Simulation summary

Within HSE06 on r²SCAN geometries, an O atom (bonded to 1 In, 1 Ga and 2 Zn at 1.82 to 2.40 Å) in amorphous InGaZnO4 of low density (4.75 g/cm³) (defect-free, quenched sample 7) (remark: such values missed their lab check; a learned potential made the glass) is found to have a ¹⁷O C_Q of 2.95 MHz.

Within HSE06 on r²SCAN geometries, an O atom (bonded to 1 In, 1 Ga and 2 Zn; 3.26 Å from the defect) at an O vacancy (charge 0; the missing O was bonded to 2 In and 2 Zn; nearest metals Zn at 1.6 Å, In at 1.9 Å, In at 2.2 Å, Zn at 2.4 Å and In at 3.5 Å) in amorphous oxide with a metal composition of In:Ga:Zn = 2:1:1 (remark: such values missed their lab check; a learned potential made the glass) is found to have a ¹⁷O C_Q of -1.49 MHz.

An O atom (bonded to 1 In and 2 Ga; 3.20 Å from the defect) at an O vacancy holding one H (charge +1; as H on metal; the missing O was bonded to 2 In and 1 Ga; nearest metals Ga at 1.8 Å, In at 2.1 Å, In at 2.2 Å, Ga at 3.1 Å and Ga at 3.2 Å) in amorphous oxide with a metal composition of In:Ga:Zn = 1:3:2 was studied in r2SCAN (remark: such values missed their lab check; a learned potential made the glass), where its ¹⁷O C_Q equals 5.45 MHz and its EFG asymmetry parameter η equals 0.07.

Within r²SCAN with semicore states, an O atom (bonded to 2 In and 1 Zn at 1.90 to 2.22 Å) in amorphous In-Ga-Zn oxide (In:Ga:Zn = 2:1:2) (defect-free, quenched sample 4) (remark: such values missed their lab check; a learned potential made the glass; the sign means little, as η is near 1) is found to have a ¹⁷O C_Q of 5.49 MHz.

Within r2SCAN, an O atom (bonded to 1 In, 1 Ga and 2 Zn; 3.90 Å from the defect) at an O vacancy (charge +2; the missing O was bonded to 2 In and 2 Zn; nearest metals Zn at 2.5 Å, Zn at 2.5 Å, In at 2.5 Å, In at 3.0 Å and Zn at 3.1 Å) in amorphous In-Ga-Zn oxide (In:Ga:Zn = 2:1:3) (remark: such values missed their lab check; a learned potential made the glass) is found to have a ¹⁷O C_Q of -2.05 MHz and an EFG asymmetry parameter η of 0.39.

An O atom (bonded to 2 In and 2 Zn; 2.98 Å from the defect) at interstitial H (charge -1; as a hydroxyl; nearest metals Ga at 2.3 Å, In at 2.7 Å, In at 2.7 Å, Zn at 3.1 Å and In at 3.2 Å) in amorphous oxide with a metal composition of In:Ga:Zn = 3:1:2 was studied in LAK on r²SCAN geometries (remark: such values missed their lab check; a learned potential made the glass; metals trap two of the electrons, and in HSE06 such forms are almost never as stable as charge +1; includes a lasting rearrangement of the glass), where its ¹⁷O C_Q equals 2.79 MHz.

Within r²SCAN with semicore states, an O atom (bonded to 1 In and 2 Ga at 1.85 to 2.08 Å) in amorphous oxide with a metal composition of In:Ga:Zn = 2:2:1 (quenched, defect-free, sample ID 4) (remark: such values missed their lab check; a learned potential made the glass) is found to have a ¹⁷O C_Q of 2.75 MHz.

An O atom (of a hydroxyl; neighbours Zn at 1.98 Å (which has 5 O), Ga at 2.11 Å (5 O), Ga at 2.18 Å (5 O); H at 0.969 Å; 0.97 Å from the defect) at interstitial H (charge +1; as a hydroxyl; nearest metals Ga at 2.4 Å, Zn at 2.4 Å, Ga at 2.6 Å, Ga at 3.1 Å and Ga at 3.2 Å) in amorphous oxide of Ga and Zn in the atomic ratio 5:1 was studied in HSE06 on r²SCAN geometries (remark: such values missed their lab check; a learned potential made the glass), where its ¹⁷O C_Q equals -6.06 MHz and its EFG asymmetry parameter η equals 0.49.

An O atom (bonded to 2 In and 2 Zn; 3.06 Å from the defect) at an O vacancy (charge +2; the missing O was bonded to 4 In; nearest metals In at 2.1 Å, In at 2.3 Å, In at 2.3 Å, In at 2.6 Å and Zn at 3.0 Å) in amorphous oxide of In and Zn in the atomic ratio 1:1 was studied in HSE06 on r²SCAN geometries (remark: such values missed their lab check; a learned potential made the glass), where its ¹⁷O C_Q equals 3.21 MHz.

Within LAK on r²SCAN geometries, an O atom (bonded to 4 In; 2.36 Å from the defect) at interstitial H (charge -1; as H on metal; nearest metals In at 1.8 Å, In at 2.0 Å, In at 2.2 Å, In at 3.0 Å and In at 3.4 Å) in amorphous In2O3 (remark: such values missed their lab check; a learned potential made the glass; usually not the lowest form at this charge; includes a lasting rearrangement of the glass) is found to have a ¹⁷O C_Q of -2.51 MHz.

An O atom (bonded to 2 In and 1 Ga; 3.79 Å from the defect) at interstitial H (charge +1; as a hydroxyl; nearest metals In at 2.5 Å, In at 2.8 Å, In at 2.9 Å, In at 3.1 Å and In at 3.1 Å) in amorphous oxide with a metal composition of In:Ga:Zn = 3:1:1 was studied in LAK on r²SCAN geometries (remark: such values missed their lab check; a learned potential made the glass), where its ¹⁷O C_Q equals 4.37 MHz.

An O atom (bonded to 1 In and 2 Ga; 2.73 Å from the defect) at an O vacancy holding one H (charge +1; as H on metal; the missing O was bonded to 2 Ga and 1 Zn; nearest metals Ga at 1.7 Å, Ga at 1.9 Å, Zn at 2.0 Å, In at 3.2 Å and Zn at 3.4 Å) in amorphous In-Ga-Zn oxide (In:Ga:Zn = 1:1:2) was studied in r2SCAN (remark: such values missed their lab check; a learned potential made the glass), where its ¹⁷O C_Q equals 6.26 MHz and its EFG asymmetry parameter η equals 0.08.

An O atom (bonded to 3 Ga at 1.83 to 1.91 Å) in Ga2O3 (amorphous) (quenched, defect-free, sample ID 1) was studied in HSE06 on r²SCAN geometries (remark: such values missed their lab check; a learned potential made the glass), where its ¹⁷O C_Q equals 6.23 MHz.

An O atom (bonded to 2 In and 1 Ga; 3.94 Å from the defect) at an O vacancy holding one H (charge -1; as H on metal; the missing O was bonded to 2 In and 2 Zn; nearest metals Zn at 1.8 Å, In at 2.0 Å, Zn at 2.3 Å, In at 2.7 Å and In at 3.7 Å) in amorphous oxide with a metal composition of In:Ga:Zn = 5:1:6 was studied in r2SCAN (remark: such values missed their lab check; a learned potential made the glass; it may ionize in a larger cell; metals trap two of the electrons, and in HSE06 such forms are almost never as stable as charge +1), where its ¹⁷O C_Q equals 3.38 MHz and its EFG asymmetry parameter η equals 0.64.

An O atom (bonded to 3 Zn; 3.41 Å from the defect) at an O vacancy (charge 0; the missing O was bonded to 1 In and 3 Zn; nearest metals Zn at 1.7 Å, In at 1.9 Å, Zn at 1.9 Å, Zn at 2.2 Å and Zn at 3.0 Å) in amorphous oxide of In and Zn in the atomic ratio 1:3 was studied in HSE06 on r²SCAN geometries (remark: such values missed their lab check; a learned potential made the glass; it may ionize in a larger cell), where its ¹⁷O C_Q equals 4.52 MHz.

Within r2SCAN, an O atom (bonded to 4 In; 3.32 Å from the defect) at an O vacancy holding two H (charge 0; as two H on metals; the missing O was bonded to 4 In; nearest metals In at 2.2 Å, In at 2.2 Å, In at 2.2 Å, In at 2.3 Å and In at 3.7 Å) in amorphous oxide with a metal composition of In:Ga:Zn = 4:1:1 (remark: such values missed their lab check; a learned potential made the glass; includes a lasting rearrangement of the glass; the sign means little, as η is near 1) is found to have a ¹⁷O C_Q of -1.91 MHz and an EFG asymmetry parameter η of 0.98.